Simulation summary

bare amorphous InGaZnO4, surface O atom (bonded to Ga, and to Si of the adsorbate; 0.2 Å below the adsorbate-free surface's top heavy atom) beside reacted SiH3(NiPr2) (split into C6H16NSi (on Ga and O) and H (on Zn)), coverage 0.86 per nm² | r2SCAN+rVV10 (remark: one small patch, and a learned potential made the glass; other products may be lower) | interatomic distance between bonded O and Ga atoms 1.81 angstrom | length of the O-Si bond to the adsorbed species 1.60 angstrom